| Compound | Space group | System | Method | Shortest Zn-O distance (among the unstrained crystal's neighbours, at the highest stress) [Å] | Longest Zn-O distance (among the unstrained crystal's neighbours, at the highest stress) [Å] |
|---|---|---|---|---|---|
| zinc monoxide | P6_3mc, hexagonal | wurtzite structure, in compression along [0001], other stresses relaxed | r2SCAN meta-GGA | 1.97 | 1.99 |